RPBE ΔSCF on r2SCAN+rVV10 geometries gives a Si atom (in C2H6NSi; bonded to N, and to 3 Ru of the surface) of reacted SiH3(NMe2) (split into C2H6NSi (on Ru) and 3 × H (on Ru)) on clean Ru(0001) (coverage 0.99 per nm²) (remark: not checked against measurements; other products may be lower) a core-level Si 2p3/2 binding-energy shift (relative to Si bonded to 3 H and N in gaseous SiH3(NMe2), after adding the adsorbate-free surface's work function) of -2.21 eV. PBEsol ΔSCF on r2SCAN+rVV10 geometries predicts that a Si atom (bonded to 3 O and C, and to O of the surface) of intact adsorbed Si(nPr)(OMe)3 on dehydrated amorphous SiO₂ with strained, exposed Si sites and 1.4 free OH/nm² (coverage 0.69 per nm²) (remark: not checked against measurements; one small patch, and a learned potential made the glass; the surface is metastable, as it has a lower form) has a core-level Si 2p3/2 binding-energy shift (relative to Si bonded to 3 O and C in gaseous Si(nPr)(OMe)3) of 1.42 eV. r2SCAN ΔSCF on r2SCAN+rVV10 geometries gives a Si atom (in H2ISi; bonded to 2 H and I, and to Ge of the surface) of reacted SiH2I2 (split into H2ISi (on Ge) and I (on Ge)) on bare Ge(100), with buckled dimers (p(2×2)) (coverage 0.78 per nm²) (remark: not checked against measurements; other products may be lower; less sure, as electrons probably drifted into a level that the hole pulls down) a Si 2p3/2 core-level shift relative to Si bonded to 2 H and 2 I in gas-phase SiH₂I₂ of -2.41 eV and a final-state (relaxation) contribution to the Si 2p3/2 binding-energy shift vs Si bound to 2 H and 2 I in gaseous SiH₂I₂ of -2.14 eV. PBEsol ΔSCF on r2SCAN+rVV10 geometries gives a Si atom (in C6H14NSi; bonded to N, and to O and 2 Ir of the surface) of reacted SiH3(NiPr2) (split into C6H14NSi (on Ir and O), 2 × H (on Ir) and OH (with O from the slab, with no bond to the surface)) on Ir(111), with a quarter layer of O in fcc hollows (2×2) (coverage 0.98 per nm²) (remark: not checked against measurements; other products may be lower) a vacuum-referenced Si 2p3/2 BE shift (adsorbate-free substrate's work function added) from the gas-phase SiH₃(NiPr₂) value for Si with bonds to 3 H and N of -0.13 eV. HSE06 ΔSCF on r2SCAN+rVV10 geometries gives a Si atom (in H5Si2; bonded to 3 H and Si) of reacted Si2H6 (split into H5Si2 (on O) and H (on Al)) on clean (0001) face of Al₂O₃ in the alpha phase (coverage 0.73 per nm²) (remark: not checked against measurements; other products may be lower) a ΔE_B(Si 2p3/2) relative to Si coordinated by 3 H and one Si in Si₂H₆ gas of -0.28 eV. HSE06 ΔSCF on r2SCAN+rVV10 geometries gives a Si atom (in SiH2; bonded to 2 H, and to N of the surface) of the adsorbed product of the step N-SiH3* + H → N-SiH2* + H2 (earlier: SiH3(NiPr2) binds at N-H and loses NiPr2 as HNiPr2) on β-Si₃N₄ (0001) facet functionalized with NH₂ at 6.0/nm² and NH at 6.0/nm² (coverage 0.67 per nm²) (remark: not checked against measurements; the product may have lower forms; less sure, as electrons probably drifted into a level that the hole pulls down) a Si 2p3/2 binding energy shift relative to Si bonded to 3 H and N in gas-phase SiH₃(NiPr₂) of -1.56 eV. PBEsol ΔSCF on r2SCAN+rVV10 geometries gives a Si atom (in H9NSi3; bonded to 4 H and N, and to O of the surface) of reacted trisilylamine (rearranged) on clean MgO(100) surface (coverage 0.71 per nm²) (remark: not checked against measurements; other products may be lower) a Si 2p3/2 binding energy shift relative to Si bonded to 3 H and N in gas-phase SiH₃(NSi₂H₆) of -2.64 eV. PBEsol ΔSCF on r2SCAN+rVV10 geometries gives a Si atom (in C6H19N2Si, which has no bond to the surface; bonded to 2 N and 2 C) of reacted SiMe2(NMe2)2 (turned into C6H19N2Si (with H from the slab, with no bond to the surface)) on hydroxylated anatase TiO2(001), with 4.7 terminal OH per nm² (coverage 0.78 per nm²) (remark: not checked against measurements; the real surface's full reconstruction is left out; other products may be lower) a Si 2p3/2 core-level shift relative to Si bonded to 2 N and 2 C in gas-phase SiMe2(NMe2)2 of 1.40 eV.